Task: estimate the B2GP-PLYP-D3(BJ)//ωB97X-D3(BJ) result for the gas-phase dissociative electron attachment e⁻ + SiMe2(iBu) → SiMe(iBu)⁻ + CH3 (remark: not checked against measurements).
Answer: thermochemical threshold at 0 K 2.18 eV

Q: What does B2GP-PLYP-D3(BJ)//ωB97X-D3(BJ) give for the gas-phase dissociative ionization e⁻ + GeCl4(NMe3) → GeCl4⁺ + NMe3 + 2 e⁻ (remark: not checked against measurements)?
A: The thermochemical threshold at 0 K is 11.63 eV.

Q: What does B2GP-PLYP-D3(BJ)//ωB97X-D3(BJ) give for electron-impact ion-pair formation from gas-phase Fe(CO)4(NH3) producing Fe(CO)4⁻ and NH3⁺ (remark: not checked against measurements; the double hybrid and the other functionals disagree; spin-contaminated)?
A: The thermochemical threshold at 0 K is 10.25 eV.

Q: What does B2GP-PLYP-D3(BJ)//ωB97X-D3(BJ) give for dissociative electron attachment to gas-phase RhH(CO)3 producing RhH(CO)2⁻ and CO (remark: not checked against measurements)?
A: The thermochemical threshold at 0 K is 0.19 eV.

Q: What does B2GP-PLYP-D3(BJ)//ωB97X-D3(BJ) give for Cl⁻ production by DEA to gas-phase Hf(SiCl3)Cl3 with Hf(SiCl3)Cl2 as the neutral fragment (remark: not checked against measurements)?
A: The thermochemical threshold at 0 K is 1.98 eV.

Q: What does B2GP-PLYP-D3(BJ)//ωB97X-D3(BJ) give for e + YFCl2 → Cl + YFCl+ + 2e (dissociative ionization, gas phase) (remark: not checked against measurements)?
A: The thermochemical threshold at 0 K is 11.81 eV.

Task: estimate the r2SCAN-D4//ωB97X-D3(BJ) result for gas-phase negative ion formation via e⁻ + RuOI2 → RuOI⁻ + I (remark: not checked against measurements; a ground state's spin is unsure).
Answer: thermochemical threshold at 0 K 0.10 eV

Q: What does B2GP-PLYP-D3(BJ)//ωB97X-D3(BJ) give for the gas-phase dissociative electron attachment e⁻ + GeCl3(Me-amd) → GeCl3 + Me-amd⁻ (Me-amd: N,N'-dimethylacetamidinato) (remark: not checked against measurements)?
A: The thermochemical threshold at 0 K is 1.77 eV.

Task: estimate the ωB97M-V//ωB97X-D3(BJ) result for O⁻ production by DEA to gas-phase MoO(OH)2 with Mo(OH)2 as the neutral fragment (remark: not checked against measurements; a ground state's spin is unsure).
Answer: thermochemical threshold at 0 K 5.16 eV

Task: estimate the B2GP-PLYP-D3(BJ)//ωB97X-D3(BJ) result for the gas-phase ion-pair formation e⁻ + InMe2Br → InMeBr⁺ + CH3⁻ + e⁻ (remark: not checked against measurements).
Answer: thermochemical threshold at 0 K 9.42 eV

Q: What does CCSD(T)//ωB97X-D3(BJ) give for the polar dissociation of an isolated GaH2Br molecule to GaHBr⁺ and H⁻ by electron impact (remark: not checked against measurements)?
A: The thermochemical threshold at 0 K is 9.99 eV.

Task: estimate the PBE0-D3(BJ)//ωB97X-D3(BJ) result for the gas-phase dissociative electron attachment e⁻ + Hdmpd → CH3CCHC(CH2)CH3⁻ + CH3 (parent molecule: 2,4-dimethyl-1,3-pentadiene) (remark: not checked against measurements).
Answer: thermochemical threshold at 0 K 3.10 eV

Task: estimate the ωB97M-V//ωB97X-D3(BJ) result for the gas-phase dissociative ionization e⁻ + InH2(OEt) → InH2⁺ + OEt + 2 e⁻ (remark: not checked against measurements; a structure keeps a stray imaginary mode).
Answer: thermochemical threshold at 0 K 9.94 eV

Q: What does PBE0-D3(BJ)//ωB97X-D3(BJ) give for the gas-phase ion-pair formation e⁻ + CrMe → Cr⁺ + CH3⁻ + e⁻ (remark: not checked against measurements)?
A: The thermochemical threshold at 0 K is 9.00 eV.

Q: What does r2SCAN-D4//ωB97X-D3(BJ) give for dissociative ionization of gaseous Hf(NH2) to Hf + NH2⁺ + 2 e⁻ by electron impact (remark: not checked against measurements; an atom's spin-orbit lowering may be too small)?
A: The thermochemical threshold at 0 K is 15.43 eV.

Task: estimate the B2GP-PLYP-D3(BJ)//ωB97X-D3(BJ) result for the gas-phase dissociative ionization e⁻ + AlMe2I → AlMeI⁺ + CH3 + 2 e⁻ (remark: not checked against measurements).
Answer: thermochemical threshold at 0 K 10.04 eV

Task: estimate the ωB97M-V//ωB97X-D3(BJ) result for the gas-phase dissociative ionization e⁻ + MoPhF5 → MoPhF4⁺ (rearranged) + F + 2 e⁻ (remark: not checked against measurements; a ground state's spin is unsure).
Answer: thermochemical threshold at 0 K 11.46 eV

Task: estimate the ωB97M-V//ωB97X-D3(BJ) result for the gas-phase dissociative electron attachment e⁻ + Mo(EtCp)2H2 → Mo(EtCp)H2⁻ + EtCp (remark: not checked against measurements; the double hybrid and the other functionals disagree; a ground state's spin is unsure).
Answer: thermochemical threshold at 0 K 3.84 eV

Task: estimate the r2SCAN-D4//ωB97X-D3(BJ) result for the gas-phase dissociative ionization e⁻ + APTES → CH3CH2OSi(O)(OCH2CH3)CH2CH2CH2NH2⁺ (rearranged) + C2H5 + 2 e⁻ (parent molecule: (3-aminopropyl)triethoxysilane) (remark: not checked against measurements).
Answer: thermochemical threshold at 0 K 7.74 eV

Task: estimate the r2SCAN-D4//ωB97X-D3(BJ) result for the gas-phase dissociative electron attachment e⁻ + tfac → CH3C(O)CHCCF3 + O⁻ (parent molecule: the neutral radical of the trifluoroacetylacetonato ligand) (remark: not checked against measurements).
Answer: thermochemical threshold at 0 K 4.00 eV

Q: What does PBE0-D3(BJ)//ωB97X-D3(BJ) give for the gas-phase ion-pair formation e⁻ + TiCl(OMe) → TiCl⁺ + OCH3⁻ + e⁻ (remark: not checked against measurements)?
A: The thermochemical threshold at 0 K is 10.31 eV.

Task: estimate the r2SCAN-D4//ωB97X-D3(BJ) result for the gas-phase dissociative electron attachment e⁻ + TeMe → Te⁻ + CH3 (remark: not checked against measurements).
Answer: thermochemical threshold at 0 K 0.21 eV

Task: estimate the r2SCAN-D4//ωB97X-D3(BJ) result for H⁻ production by DEA to gas-phase SnH2(OH2) with SnH(OH2) as the neutral fragment (remark: not checked against measurements).
Answer: thermochemical threshold at 0 K 2.00 eV

Task: estimate the B2GP-PLYP-D3(BJ)//ωB97X-D3(BJ) result for the gas-phase ion-pair formation e⁻ + TaF5(thf) → TaF5⁻ + THF⁺ + e⁻ (thf: tetrahydrofuran) (remark: not checked against measurements).
Answer: thermochemical threshold at 0 K 9.62 eV

Task: estimate the r2SCAN-D4//ωB97X-D3(BJ) result for the gas-phase reaction e + SiF2(NiPr2) → SiF(NiPr2) + F⁺ + 2e (remark: not checked against measurements).
Answer: thermochemical threshold at 0 K 22.28 eV

Task: estimate the B2GP-PLYP-D3(BJ)//ωB97X-D3(BJ) result for Cl⁻ production by DEA to gas-phase (SiCl3)2O with SiCl3OSiCl2 as the neutral fragment (parent molecule: hexachlorodisiloxane) (remark: not checked against measurements).
Answer: thermochemical threshold at 0 K 1.23 eV

Task: estimate the PBE0-D3(BJ)//ωB97X-D3(BJ) result for the gas-phase dissociative electron attachment e⁻ + InH(OMe) → In(OMe) + H⁻ (remark: not checked against measurements).
Answer: thermochemical threshold at 0 K 0.28 eV

Task: estimate the CCSD(T)//ωB97X-D3(BJ) result for the gas-phase ion-pair formation e⁻ + TiMe4 → TiMe3⁺ + CH3⁻ + e⁻ (remark: not checked against measurements).
Answer: thermochemical threshold at 0 K 9.63 eV

Q: What does r2SCAN-D4//ωB97X-D3(BJ) give for the gas-phase dissociative ionization e⁻ + ZrCl2(NEt2) → ZrCl2⁺ + NEt2 + 2 e⁻ (remark: not checked against measurements)?
A: The thermochemical threshold at 0 K is 11.14 eV.

Task: estimate the CCSD(T)//ωB97X-D3(BJ) result for the gas-phase dissociative ionization e⁻ + SiHFCl → SiHCl + F⁺ + 2 e⁻ (remark: not checked against measurements).
Answer: thermochemical threshold at 0 K 22.43 eV

Q: What does CCSD(T)//ωB97X-D3(BJ) give for e + CClBrI → Br + CClI+ + 2e (dissociative ionization, gas phase) (remark: not checked against measurements)?
A: The thermochemical threshold at 0 K is 10.87 eV.

Task: estimate the B2GP-PLYP-D3(BJ)//ωB97X-D3(BJ) result for the gas-phase dissociative ionization e⁻ + Zr(tBu)Cl3 → ZrCl3 + tBu⁺ + 2 e⁻ (remark: not checked against measurements).
Answer: thermochemical threshold at 0 K 9.46 eV